Calculated properties

orthorhombic F5 Fe1 Ga1 [Immm] by r2SCAN+U shifted to the HSE06 gap => n(0) 1.48, high-frequency relative permittivity 2.18, n at 589 nm 1.49, Δn (long-wavelength limit) 0.009, Δn at 589 nm 0.010, V_d 71